{"formula": "Sc-substituted wurtzite AlN (8.33% cation-site substitution)", "case": "(0001) film at 0% biaxial strain, one quasi-random Al44Sc4N48 cell, lowest unconstrained path found for polarization reversal in 48 formula units", "xc": "HSE06 on r2SCAN+rVV10 geometries", "remark": "not checked against measurements", "switching barrier [meV per formula unit]": 80.4}
{"formula": "Cd-substituted wurtzite ZnO (16.7% cation-site substitution)", "case": "stress-free, one quasi-random Zn40Cd8O48 cell, lowest unconstrained path found for polarization reversal in 48 formula units", "xc": "HSE06 on r2SCAN+rVV10 geometries", "remark": "not checked against measurements", "switching barrier [meV per formula unit]": 50.5}
{"formula": "Lu-substituted wurtzite Al0.83Sc0.17N (2.08% cation-site substitution)", "case": "stress-free, one quasi-random Al39Sc8LuN48 cell, uniform polarization reversal through the layered hexagonal structure", "xc": "r2SCAN meta-GGA", "remark": "not checked against measurements", "switching barrier [meV per formula unit]": 157.6, "energy of the reversed state relative to the start, with the dopants left in place [meV per formula unit]": 1.2, "spontaneous polarization (half the charge switched along c) [μC/cm²]": 122.8}
{"formula": "polar orthorhombic (Pca21) HfO2 with Sc on 6.25% of the cation sites and Nb on 6.25% of the cation sites", "case": "stress-free, one quasi-random Hf28Sc2Nb2O64 cell, uniform polarization reversal with oxygen crossing the cation planes, through Pbcm", "xc": "HSE06 on r2SCAN+rVV10 geometries", "remark": "not checked against measurements", "switching barrier [meV per formula unit]": 186.0}
{"formula": "Co-doped polar orthorhombic Hf0.5Zr0.5O2 (Pca2₁) with Co on 3.12% of cation sites and charge-compensating vacancies on 1.56% of O sites", "case": "stress-free, one quasi-random Zr16Hf15CoO63 cell, uniform polarization reversal with the polar and spacer layers swapping roles", "xc": "HSE06 on r2SCAN+rVV10 geometries", "remark": "not checked against measurements", "switching barrier [meV per formula unit]": 53.7}
{"formula": "Gd,Ce-codoped polar orthorhombic (Pca2_1) HfO2 with Gd on 6.25% and Ce on 3.12% of the cation sites and compensating vacancies on 1.56% of the O sites", "case": "stress-free, one quasi-random Hf29Gd2CeO63 cell, uniform polarization reversal with oxygen crossing the cation planes, through Pbcm", "xc": "r2SCAN+rVV10", "remark": "not checked against measurements", "switching barrier [meV per formula unit]": 156.8, "energy of the reversed state relative to the start, with the dopants left in place [meV per formula unit]": 18.6, "spontaneous polarization (half the charge switched along c) [μC/cm²]": 68.4}
{"formula": "Sr-doped polar orthorhombic HfO2 (Pca2₁) with Sr on 3.12% of cation sites and charge-compensating vacancies on 1.56% of O sites", "case": "(111) film at -2% biaxial strain, one quasi-random Hf31SrO63 cell, uniform polarization reversal through the tetragonal structure", "xc": "HSE06 on r2SCAN+rVV10 geometries", "remark": "not checked against measurements; the tetragonal structure is distorted", "switching barrier [meV per formula unit]": 45.0}
{"formula": "polar orthorhombic (Pca21) HfO2 with La on 12.5% of the cation sites and Nb on 12.5% of the cation sites", "case": "stress-free, one quasi-random Hf24La4Nb4O64 cell, uniform polarization reversal with the polar and spacer layers swapping roles", "xc": "HSE06 on r2SCAN+rVV10 geometries", "remark": "not checked against measurements", "switching barrier [meV per formula unit]": 12.0}
{"formula": "Ca-Ta co-doped wurtzite AlN with 8.33% Ca and 4.17% Ta on the cation sites", "case": "stress-free, one quasi-random Al42Ca4Ta2N48 cell, uniform polarization reversal through the layered hexagonal structure", "xc": "HSE06 on r2SCAN+rVV10 geometries", "remark": "not checked against measurements", "switching barrier [meV per formula unit]": 186.0}
{"formula": "polar orthorhombic (Pca21) Hf0.5Zr0.5O2 with Ga on 3.12% of the cation sites and F on 1.56% of the anion sites", "case": "stress-free, one quasi-random Zr16Hf15GaO63F cell, uniform polarization reversal through the tetragonal structure", "xc": "DFT (PBEsol)", "remark": "not checked against measurements", "switching barrier [meV per formula unit]": 50.5, "energy of the reversed state relative to the start, with the dopants left in place [meV per formula unit]": 10.6, "spontaneous polarization (half the charge switched along c) [μC/cm²]": 51.1}
{"formula": "polar orthorhombic HfO2 with Ce substituting for 6.25% of the cations", "case": "stress-free, one quasi-random Hf30Ce2O64 cell, lowest unconstrained path found for polarization reversal in 32 formula units", "xc": "r2SCAN meta-GGA", "remark": "not checked against measurements", "switching barrier [meV per formula unit]": 61.6}
{"formula": "B4-type GaN with 41.7% of its cation sites occupied by Sc, columnar dopant ordering along the c axis", "case": "stress-free, Ga28Sc20N48 cell, uniform polarization reversal through the layered hexagonal structure", "xc": "HSE06 on r2SCAN+rVV10 geometries", "remark": "not checked against measurements", "switching barrier [meV per formula unit]": 155.6}
{"formula": "Sr-doped polar orthorhombic ZrO2 (Pca2₁) with Sr on 3.12% of cation sites and charge-compensating vacancies on 1.56% of O sites", "case": "(111) film at +1% biaxial strain, one quasi-random Zr31SrO63 cell, uniform polarization reversal through the tetragonal structure", "xc": "HSE06 on r2SCAN+rVV10 geometries", "remark": "not checked against measurements", "switching barrier [meV per formula unit]": 27.0}
{"formula": "polar orthorhombic HfO2 with Ce substituting for 6.25% of the cations", "case": "(111) film at +1% biaxial strain, one quasi-random Hf30Ce2O64 cell, uniform polarization reversal with oxygen crossing the cation planes, through Pbcm", "xc": "DFT (PBEsol)", "remark": "not checked against measurements", "switching barrier [meV per formula unit]": 172.9, "energy of the reversed state relative to the start, with the dopants left in place [meV per formula unit]": -3.0, "spontaneous polarization (half the charge switched along c) [μC/cm²]": 70.6}
{"formula": "wurtzite Al0.75Sc0.25N with Y on 8.33% of the cation sites", "case": "(0001) film at 0% biaxial strain, one quasi-random Al32Sc12Y4N48 cell, uniform polarization reversal through the layered hexagonal structure", "xc": "DFT (PBEsol)", "remark": "not checked against measurements", "switching barrier [meV per formula unit]": 230.3, "energy of the reversed state relative to the start, with the dopants left in place [meV per formula unit]": 12.7}
{"formula": "o-HfO2 (Pca2₁, polar)", "case": "(101) film at -1% biaxial strain, uniform polarization reversal through the tetragonal structure", "xc": "r2SCAN+rVV10", "remark": "not checked against measurements", "switching barrier [meV per formula unit]": 90.7, "spontaneous polarization (half the charge switched along c) [μC/cm²]": 56.1, "spontaneous polarization (normal to the film) [μC/cm²]": 40.7}
{"formula": "Mg-Ta co-doped wurtzite AlN with 16.7% Mg and 8.33% Ta on the cation sites", "case": "(0001) film at -3% biaxial strain, one quasi-random Al36Mg8Ta4N48 cell, lowest unconstrained path found for polarization reversal in 48 formula units", "xc": "r2SCAN+rVV10", "remark": "not checked against measurements", "switching barrier [meV per formula unit]": 93.6}
{"formula": "Al-doped polar orthorhombic Hf0.5Zr0.5O2 (Pca2₁) with Al on 6.25% of cation sites and charge-compensating vacancies on 1.56% of O sites", "case": "(111) film at +1% biaxial strain, one quasi-random Hf15Zr15Al2O63 cell, uniform polarization reversal through the tetragonal structure", "xc": "DFT-LDA", "remark": "not checked against measurements; the tetragonal structure is distorted", "switching barrier [meV per formula unit]": 48.3, "energy of the reversed state relative to the start, with the dopants left in place [meV per formula unit]": 38.9, "spontaneous polarization (half the charge switched along c) [μC/cm²]": 45.2}
{"formula": "layer-ordered wurtzite AlN with B on 16.7% of cation sites, all in every second (0001) cation layer", "case": "stress-free, Al40B8N48 cell, uniform polarization reversal through the layered hexagonal structure", "xc": "r2SCAN meta-GGA", "remark": "not checked against measurements", "switching barrier [meV per formula unit]": 320.3, "energy of the reversed state relative to the start, with the dopants left in place [meV per formula unit]": -0.1}
{"formula": "Ge-doped wurtzite Al0.67Sc0.33N with Ge on 18.8% of cation sites and charge-compensating vacancies on 6.25% of cation sites", "case": "stress-free, one quasi-random Al20Sc16Ge9N48 cell, uniform polarization reversal through the layered hexagonal structure", "xc": "r2SCAN+rVV10", "remark": "not checked against measurements", "switching barrier [meV per formula unit]": 123.0, "energy of the reversed state relative to the start, with the dopants left in place [meV per formula unit]": 7.7, "spontaneous polarization (half the charge switched along c) [μC/cm²]": 102.8}
{"formula": "Gd-doped polar orthorhombic Hf0.5Zr0.5O2 (Pca2₁) with Gd on 6.25% of cation sites and charge-compensating vacancies on 1.56% of O sites", "case": "(001) film at +3% biaxial strain, one quasi-random Hf15Zr15Gd2O63 cell, lowest unconstrained path found for polarization reversal in 32 formula units", "xc": "DFT-LDA", "remark": "not checked against measurements; the path passes a structure below both polar states; its saddle is one of uniform reversal", "switching barrier [meV per formula unit]": 22.8}
{"formula": "Zn-Si co-doped wurtzite GaN with 16.7% Zn and 16.7% Si on the cation sites", "case": "stress-free, one quasi-random Ga32Zn8Si8N48 cell, lowest unconstrained path found for polarization reversal in 48 formula units", "xc": "r2SCAN+rVV10", "remark": "not checked against measurements", "switching barrier [meV per formula unit]": 114.1}
{"formula": "B-substituted wurtzite GaN (4.17% cation-site substitution)", "case": "(0001) film at +1% biaxial strain, one quasi-random Ga46B2N48 cell, lowest unconstrained path found for polarization reversal in 48 formula units", "xc": "HSE06 on r2SCAN+rVV10 geometries", "remark": "not checked against measurements", "switching barrier [meV per formula unit]": 102.3}
{"formula": "polar orthorhombic (Pca21) HfO2 with Lu on 6.25% of the cation sites and compensating vacancies on 1.56% of the O sites", "case": "stress-free, one quasi-random Hf30Lu2O63 cell, lowest unconstrained path found for polarization reversal in 32 formula units", "xc": "DFT (PBEsol)", "remark": "not checked against measurements", "switching barrier [meV per formula unit]": 52.6}